First-principles data

Crystal & Space group & Case & Functional & Remark & Result \\
\hline
BaUO4 & P-1 & (01-1) surface & r2SCAN+rVV10 & - & ionization energy 5.37 eV \\
rhombohedral I$_{6}$K$_{3}$Lu & R3, no. 146 & - & r2SCAN+rVV10 & - & magnetic moment 0.00 Bohr magnetons per atom \\
orthorhombic BCsO$_{2}$ & Cmc2$_{1}$, no. 36 & - & hybrid DFT (HSE06) & - & calculated minimum direct band gap 5.57 eV \\
LiBaF3 & Pm-3m & (100) surface & r2SCAN+rVV10 & - & surface energy σ 0.94 J m-2 \\
⅔ F + ⅓ N on Ge(111) at +1% strain & - & - & our DFT code (LDA) & - & grafting energy E$_{graft}$ 0.951 eV per site; ionization energy I 6.47 eV; electron affinity (E$_{vac}$ − E$_{C}$) 6.47 eV \\
WSe2, doped with 10^20.7 cm⁻³ Ta, grown at 400 °C with anion share 0.55 & - & - & our DFT code (r2SCAN) & - & log₁₀(p/cm⁻³) 20.70; acceptor ionization energy E$_{A}$ 0.0911 eV; supersaturation Δμ 0.159 eV \\
MoSe2, doped with 10^17 cm⁻³ C, grown at 900 °C with anion share 0 & - & - & VASP (PBEsol with hybrid band edges) & an upper limit & log10(compensating charge concentration [cm^-3]) 12 \\
monoclinic Ag$_{2}$Ba$_{2}$CeS$_{5}$ & C2/m, no. 12 & - & r2SCAN+rVV10 & - & formation energy per atom -1.70 eV atom⁻¹ \\
monoclinic Hf$_{2}$Te & C2/m, no. 12 & - & DFT (r2SCAN) & - & magnetic moment 0.00 Bohr magnetons per atom \\
trigonal BeCaO$_{2}$ & P3$_{1}$21, no. 152 & - & DFT (r2SCAN) & - & magnetic moment 0.00 Bohr magnetons per atom \\
ZrAl3-type Pd$_{3}$Tl & - & - & DFT (r2SCAN) & - & mean atomic volume 16.5 Å^3/atom \\
Lu2In & P63/mmc & - & DFT (PBE) & - & calculated band gap 0.00 eV \\
monoclinic Nb$_{4}$STaTe$_{3}$ & Cm, no. 8 & - & r2SCAN+rVV10 & - & mass density 8.76 g cm⁻³; formation energy ΔE$_{cp}$ relative to the most competing phases 69 meV/atom; crystal binding energy relative to isolated atoms 5.65 eV atom⁻¹; density of states at the Fermi level 0.53 per eV per atom \\
GaAs (dopant: Zn, doping density: 10^19.3/cm³, growth: 900 °C at anion share 0.8) & - & - & HSE (33% exact exchange) defect energies in mass action & in holes, at the solubility limit & log10 of the doping limit in cm⁻³ 20.04 \\
Mg2Hf3 & P-3m1 & - & DFT (r2SCAN) & - & magnetic moment 0.00 Bohr magnetons per atom \\
hexagonal PbRe$_{47}$ & P$\bar{6}$2m, no. 189 & - & DFT (r2SCAN) & - & magnetic moment 0.00 Bohr magnetons per atom \\
trigonal Cs$_{2}$CuF$_{6}$Rh & P$\bar{3}$m1, no. 164 & - & DFT (r2SCAN) & - & mean atomic volume 18.4 Å^3/atom \\
Si: the Si(001) surface with 1 C, 2 Cl and 1 Si added, structure d6a24f & - & - & our DFT code (PBEsol) & - & ΔE vs. initial structure -1.53 eV \\
TiCu2P2 & P-3m1 & (01-11) surface & learned potential, on a structure that it relaxed and DFT didn't & - & H adsorption energy from a machine-learned potential (structure relaxed with the same potential) 0.45 eV; MLIP adsorption energy of OH (MLIP-relaxed structure) -0.11 eV; hydrogen adsorption energy minus OH adsorption energy, relaxed and evaluated with a machine-learning interatomic potential 0.56 eV \\
orthorhombic Cs$_{2}$F$_{5}$Sb & Cmcm, no. 63 & - & DFT (r2SCAN) & - & formation energy per atom -2.84 eV atom⁻¹ \\
tetragonal Br$_{2}$ClK$_{2}$Na$_{5}$O$_{2}$ & I4/mmm, no. 139 & - & DFT (r2SCAN) & - & formation energy per atom -1.67 eV atom⁻¹ \\
strained Pt/Ru(0001) (−2%) at T = 285 °C & - & - & VASP (RPBE) & - & mean d-band energy -2.61 eV; lowest swap energy with the first subsurface layer 0.44 eV; adsorption energy of CO -1.03 eV; atop M–CO stretch frequency 504 1/cm \\
triclinic I$_{16}$Pb$_{7}$Pt & P$\bar{1}$, no. 2 & element: Pt & r2SCAN+rVV10, harmonic & - & one-dimensional root-mean-square displacement of platinum at 298 K from r2SCAN 0.172 Å \\
rhombohedral AuHN$_{2}$Th$_{2}$ & R3m, no. 160 & - & hybrid DFT (HSE06) & - & calculated band gap 2.09 eV \\
LaCO & C2/m & - & r2SCAN+rVV10 & - & calculated minimum direct band gap 3.36 eV \\
WS2, doped with 10^20.7 cm⁻³ Nb, grown at 1100 °C with anion share 1 & - & - & VASP (PBEsol) & in holes, at the solubility limit & log10 of the doping limit in cm⁻³ 20.86 \\
YSbO4 & I41/a & - & DFT (r2SCAN) & - & magnetic moment 0.00 Bohr magnetons per atom \\
orthorhombic Ba$_{2}$N$_{3}$V & Cmce, no. 64 & - & DFT (r2SCAN) & - & formation energy per atom -1.30 eV atom⁻¹ \\
KGeBr3 & R3c & interstitial H & r2SCAN+rVV10, against HSE06's band edges & - & donor CTL below the CB minimum 2.34 eV; interstitial hydrogen acceptor energy E$_{A}$ − E$_{V}$ 0.73 eV; distance of the deepest charge transition level from the closer band edge 0.73 eV \\
Ti5Rh4Bi2 & I4/mmm & - & r2SCAN+rVV10 & - & mass density 9.02 g cm⁻³; crystal binding energy relative to isolated atoms 5.39 eV atom⁻¹; density of states at the Fermi level 0.83 per eV per atom \\
orthorhombic AlO$_{4}$V & Cmcm, no. 63 & - & DFT (r2SCAN) & - & mean atomic volume 10.8 Å^3/atom \\
cubic Bi$_{2}$Pd$_{3}$S$_{2}$(100) slab & I2$_{1}$3, no. 199 & - & DFT (r2SCAN) & - & surface energy σ 0.64 J m-2 \\